First-principles data

Compound  Symmetry  Functional  Total magnetic moment per atom [μB per atom]
A15 Mo3Ge  Pm-3n  r2SCAN  0.0
Co2CsF7  Pmc2_1  r2SCAN+U  0.0
C2H4O2Se2  P2_1  r2SCAN+D3  0.0
CsCl-type TlI  Pm-3m  PBE  0.0